At the r²SCAN molecular dynamics level, the Al knock-on in hexagonal aluminum nitride (P6₃mc) (wurtzite structure, bonded to 4 N, 192-atom cell at 0 K, kicked along [0.78 0.11 -0.89 -1], 52° from pointing at a bonded neighbour, on a line that passes 1.0 Å from the Al atom 4.2 Å ahead) shows a peak kinetic energy of any non-PKA atom (35.7 eV recoil) of 4.8 eV, a peak kinetic energy of any non-PKA atom (39.1 eV recoil) of 5.8 eV and a peak kinetic energy of any non-PKA atom (42.8 eV recoil) of 6.7 eV. According to ωB97M-V/C-PCM//B3LYP-D4, the reaction of aqueous HF with GeH(SiH₃)F-H (a cluster model of SiGe) that breaks the Ge-H bond (3 additional explicit water molecules, 1 M etchant, associative mechanism) (remark: this method missed its lab check; ωB97M-V's barriers for Ge and SiGe are far above those from measured etch rates) has a ΔG‡ at 25 °C (maximum rise in G from the reactants or any prior minimum) of 131.6 kJ/mol and a log10 of the Eyring rate constant per bond (s⁻¹) at 25 °C and 1 M etchant of -10.3. According to r²SCAN+rVV10, the reaction La* + 3 F* + 2 NH3(g) → La vacancy + LaF3(NH3)2(g) at a top La atom (originally bonded to 9 F) on (0001) facet of LaF₃ (surface unit cell of 1.33 nm²) (remark: not checked against measurements) has a ΔE_overall per atom removed of 4.53 eV. At the r²SCAN on r²SCAN+rVV10 geometries level, a C atom (in CH3; bonded to 3 H, and to Si of the surface; one of 2 alike) of reacted InMe3 (split into CH3In (on Si) and 2 × CH3 (on Si)) on Si(100)-(2×1), with one H on each dimer atom (coverage 0.85 per nm²) (remark: other products may be lower) shows an atoms-in-molecules (AIM) charge on C in the ground state of -0.76 e, a QTAIM charge of C in the presence of the core hole, including the hole's charge of -1.43 e and a number of electrons gained by the adsorbate on core-hole formation from Bader analysis, which overestimates the charge transfer of 0.30. According to B2GP-PLYP-D3(BJ)//ωB97X-D3(BJ), the gas-phase dissociation TaMeCl4 → TaCl4 + CH3 (remark: not checked against measurements) has a bond dissociation energy at 0 K of 2.39 eV. At the r²SCAN+rVV10//rev-vdW-DF2 level, scission of surface-bound CoH(PF₃) into surface-bound CoH and PF₃ on the Co/Si termination of CoSi(100) (remark: this method puts whole depositions too far uphill; the energy of spin polarization is rev-vdW-DF2's; the slab's lower magnetic state isn't used) shows a reaction energy relative to isolated adsorbed species, without coadsorbate interactions of 0.05 eV. At the HSE06+rVV10 on r²SCAN+rVV10 geometries level, one Ta atom on a free-standing trigonal-prismatic (1H) WSe₂ monolayer missing two adjacent Se atoms from its upper face (remark: not checked against measurements; from below, a trap on the path costs more to leave; assumes that the spin changes freely) shows an Eb(top→bottom) through the sheet, referenced to the landing site of 5.00 eV and a penetration barrier from below, relative to the landing site of 0.13 eV. According to optB88-vdW//rev-vdW-DF2, CH₂CHC(C)O adsorbed on the Ru(101̄5) surface (remark: the same calculation in rev-vdW-DF2 missed its lab check) has a formation energy relative to CH₄(g), H₂O(g) and H₂(g) of 2.87 eV. At the rev-vdW-DF2 level, CHOH adsorbed on the (110) face of molybdenum already covered with 2.3 cyclopentadienyl ligands per square nanometer (1.75 nm² surface supercell) (remark: this method missed its lab check on clean surfaces; an adsorbed state may be short-lived; the clean surface's cell may differ in width) shows an E_ads − E_ads(clean surface), positive if weaker of -0.02 eV. According to LAK, cubic palladium triphosphide (Im3̄) (structure optimized with r2SCAN) has a ρ₀ × λ, isotropic constant electron mean free path of 25.9 ×10⁻¹⁶ Ω m². According to TASK, oxygen vacancy near the a-Al₂O₃/a-SiO₂ interface (at a depth of 4.7 Å in amorphous SiO₂ from interface 1, 2-fold coordinated by Si) (remark: one site in one model; a metastable level in HSE06; a lower state of another sort isn't counted; the same calculation in HSE06 missed its lab check) has a defect level (+2/+1) above EV of a-Al₂O₃ of 2.67 eV and a defect level (+1/0) above EV of a-Al₂O₃ of 0.17 eV. According to harmonic transition-state theory on r²SCAN+rVV10//rev-vdW-DF2, Al(CH₃)₃* + Ti(CH₃)Cl₃* -> Al(CH₃)₃Cl* + Ti(CH₃)Cl₂* on γ-TiAl(110) with Al termination (remark: the same calculation in rev-vdW-DF2 missed its lab check on barriers; the energy of spin polarization is rev-vdW-DF2's; close to its periodic image, so may depend on the cell's size; only an estimate, as no saddle converged; the slab's lower magnetic state isn't used; further bonds break past the saddle) has a log10(k_rev/s⁻¹) at 300 °C, per site at unit coverages of 7.0. At the PBE0-D3(BJ)//ωB97X-D3(BJ) level, the gas-phase dissociative ionization e⁻ + SnH3(SiH3) → SnH3 + SiH3⁺ + 2 e⁻ (remark: not checked against measurements) shows a thermochemical reaction threshold ΔE(0 K) of 11.01 eV. At the ωB97M-V//ωB97X-D3(BJ) level, the gas-phase dissociation InMe(iPr)⁺ → In(iPr) + CH3⁺ (remark: not checked against measurements) shows a dissociation energy at 0 K of 5.22 eV. According to r²SCAN + Landauer transport, the hcp Ru(0001) / 2 atomic planes of bcc Mo(110) / hcp Ru(0001) junction (stack listed bottom to top, 15:14:15 surface unit cells, maximum strain 1.8%, twist between close-packed rows of successive crystals 11° then 11°) (remark: this method missed its lab check on sharp joins of pure metals; an idealized interface) has a RA product of 0.997 fΩ m², a mean probability of electron backscattering at the interface of 62.5 % and a Landauer conductance divided by cross-sectional area of 0.6268 ×10¹⁵ S/m². At the unimolecular rate theory on ωB97M(2)//PBE0-D3(BJ) level, gaseous HfCl3 (10 Pa mixed with 100 Pa of N₂) (remark: the same calculation in ωB97M-V missed its lab check on main-group rates) shows an upper-limit log10 k_tot (k_tot in s⁻¹), single-step unimolecular dissociation, all channels, 100 °C of -54.8, an upper-limit log10 k_tot (k_tot in s⁻¹), single-step unimolecular dissociation, all channels, 200 °C of -40.4, an upper-limit log10 k_tot (k_tot in s⁻¹), single-step unimolecular dissociation, all channels, 300 °C of -31.1 and an upper-limit log10 k_tot (k_tot in s⁻¹), single-step unimolecular dissociation, all channels, 400 °C of -24.7. According to r²SCAN-D4/SMD//B3LYP-D4, F⁻-induced Ti–O bond scission in the TiO₂ model cluster TiF₃-OTi(OH)₃ in water (with 3 extra explicit water molecules and 1 M etchant, route where the new group first attaches to the metal) (remark: this method missed its lab check; the metal has fewer neighbors than in many solids, so may react far more easily than its film; the metal may hold too few waters; ωB97M-V's barriers on metals are below measured ones; forms with a further bridge, which can be much lower, were left out) has a ΔG‡ at 25 °C (maximum rise in G from the reactants or any prior minimum) of 45.2 kJ/mol and a log10 of the Eyring rate constant per bond (s⁻¹) at 25 °C and 1 M etchant of 4.9. According to r²SCAN ΔSCF on HSE06 geometries, an O atom (bonded to 1 H at 0.97 Å, 1 Al at 1.80 Å and 1 Zn at 2.01 Å; bonded to the added H; 0.1 Å into the amorphous InGaZn4O7 from the interface) at C on O's site with added H (charge 0; spin moment 1 μB; 1.4 Å into the amorphous InGaZn4O7 from the interface) in a stack of amorphous Al2O3 on amorphous InGaZn4O7 (remark: atoms' shifts narrowly missed their lab check; one small model of the interface; the mean of any spin-split line; includes a wider rearrangement of the stack; a lower structure may be missing) has an O 1s BE shift vs. the same atom without the defect of 1.99 eV. According to r²SCAN+rVV10, a substrate-free ZrO₂ film 3 cation layers thick, cut parallel to the (110) plane of the monoclinic P21/c crystal (clean surface) (remark: not checked against measurements) has a mean cation–O bond length for 2-coordinate O on the lower-vacuum-level side of 2.03 Å, a mean net Bader charge of O with 2 nearest-neighbor cations at the face with the lower E_vac of -1.26 e, a mean cation–O bond length for 3-coordinate O on the lower-vacuum-level side of 2.20 Å and a mean net Bader charge of O with 3 nearest-neighbor cations at the face with the lower E_vac of -1.35 e. At the optB88-vdW//rev-vdW-DF2 level, the reaction Ti(CH3)Cp2* → TiCp2* + CH3* on Al-terminated Al3Ti(110) (remark: this method puts whole depositions too far uphill; a bond is so stretched that an adsorbate may be little more than its pieces) shows a reaction energy relative to isolated adsorbed species, without coadsorbate interactions of 0.24 eV. At the r²SCAN+rVV10 level, initially clean MgO(100) with 11.4 adsorbed HBr molecules per nm² (surface unit cell of 1.41 nm²) (remark: a rebuilt layer, which a real surface needn't reach) shows an initial mean Bader charge of surface Mg later bonded to 1 added Br of 1.74 e, an avg. Bader partial charge, surface Mg carrying 1 added Br, after modification of 1.74 e, an average backbond length to O before the modification for surface Mg bound to 1 of the added Br (intact backbonds only) of 2.097 Å and an average length of the unbroken Mg–O back bonds after surface modification, for surface Mg atoms with 1 added Br attached of 2.091 Å. At the hybrid DFT (HSE06) level, P42/nmc tetragonal HfO₂, Co on 9.38% of cation sites, compensating O vacancies on 4.69% of O sites (no applied stress, one SQS realization with cell contents Hf₂₉Co₃O₆₁) (remark: the same calculation in r2SCAN+rVV10 missed its lab check; the tetragonal cell is distorted, and is tetragonal only on average) shows a mean strain-clamped static permittivity, electronic plus ionic of 23.5, a lowest eigenvalue of the clamped static dielectric tensor of 20.6, an ε2^S (static, ε1^S ≤ ε2^S ≤ ε3^S, principal values) of 23.5 and a largest eigenvalue of the static dielectric tensor at fixed strain of 26.4. At the TASK on r²SCAN geometries level, ZnO:Nb (P63mc, [Nb] = 2.6×10²¹ cm⁻³, 6.25% of Zn sites) (periodic charge-neutral doping, pristine r2SCAN lattice constants, SOC not included) (remark: not checked against measurements) shows a Nb contribution to the conduction band minimum of 2.4 % and a conduction band edge spin splitting (minority minus majority) of 0.153 eV. According to r²SCAN+rVV10, the reaction [C4H9O3P]H* + MoOCl4 → [C4H9O3P]MoOCl3* + HCl at a full inhibitor layer of butylphosphonic acid (bound by BuPO3H2 + OH* → PC4H10O3* + H2O; 3.4 per nm²) on a-SiO₂ slab with 4.1 surface OH per nm² (1.45 nm² surface unit cell) (remark: an unconfirmed saddle; one patch of a glass that a learned potential made; the slab has a lower form) has a reacting H–Cl bond distance at the saddle point of 1.40 Å, a reacting Mo–O bond distance at the saddle point of 2.20 Å, a reacting O–H bond distance at the saddle point of 1.47 Å and a reacting Mo–Cl bond distance at the saddle point of 2.58 Å. According to PBE0-D3(BJ)//ωB97X-D3(BJ), the gas-phase ion-pair formation e⁻ + NbCl4(NHMe) → NbCl3(NHMe)⁺ + Cl⁻ + e⁻ (remark: not checked against measurements) has a thermochemical reaction threshold ΔE(0 K) of 6.67 eV. At the r²SCAN on r²SCAN+rVV10 geometries level, one He atom in amorphous Al3O3N (at one cell's lowest site, centred 2.24 Å from the nearest atom of the undisturbed glass, closest contact He to O 2.32 Å) (remark: not checked against measurements; a learned potential made the glass) shows an incorporation energy E_inc (free-gas reference, negative means bound) of 0.39 eV. At the DFT (PBEsol) level, FeB-type titanium monoboride (r2SCAN-relaxed structure, b < c < a) shows an a-axis ρ₀λ figure of merit in the constant-mean-free-path approximation of 17.8 ×10⁻¹⁶ Ω m², a b-axis ρ₀λ figure of merit in the constant-mean-free-path approximation of 6.00 ×10⁻¹⁶ Ω m², a product of bulk resistivity and electron mean free path for current along c, with constant mean free path of 15.6 ×10⁻¹⁶ Ω m² and a resistivity-mean free path product ρλ in the constant-λ approximation (from the orientationally averaged conductivity) of 10.4 ×10⁻¹⁶ Ω m². At the B3LYP-D4/C-PCM level, the aqueous oxidation of the Si-Si bond of Si(OH)3-SiH3 (a cluster model of silicon) by H2O2 (6 further explicit waters, etchant at 1 mol/L, multistep oxidation) (remark: this method missed its lab check) shows a rise in G at 25 °C evaluated between the same two points as the ωB97M-V barrier of 83.6 kJ/mol. According to ωB97M-V//r²SCAN+rVV10, the etch reaction AlF3(s) + HCl(g) → AlF2Cl(g) + HF(g) of bulk AlF3 (R-3c) (remark: only r2SCAN+rVV10 has a lab check's verdict) has a ΔE_overall per atom removed of 3.46 eV. At the hybrid DFT (HSE06) level, P(C) in 4H-silicon carbide (P6₃mc) (4H structure, k site of the C sublattice, defect charge +1) shows a separation between the phosphorus atom and each of its 3 nearest silicon atoms of 2.13 Å, a P–Si bond-stretching force constant (3 nearest Si neighbours) of 15.6 eV/Å², a d(P–Si) for the 4th nearest Si atom of 2.14 Å and a k_stretch(P–Si) for the 4th nearest Si of 14.4 eV/Å². At the LAK on r²SCAN geometries level, an O atom (bonded to 1 In, 1 Ga and 1 Zn; 2.93 Å from the defect) at interstitial H (charge -1; as a hydroxyl; nearest metals In at 2.4 Å, Zn at 2.5 Å, Ga at 2.6 Å, Zn at 2.9 Å and In at 3.0 Å) in amorphous InGaZnO4 (remark: such values missed their lab check; a learned potential made the glass; the structure isn't a minimum in HSE06; it may ionize in a larger cell; metals trap two of the electrons, and in HSE06 such forms are almost never as stable as charge +1) shows a ¹⁷O quadrupole coupling C_Q (eQV_zz/h) of 5.02 MHz. At the DFT (PBEsol) level, the bcc Nb symmetric tilt GB (Σ = 33, boundary plane (714), rotation axis [112̄]) (remark: not checked against measurements) shows an ideal work of separation of 3.77 J/m2.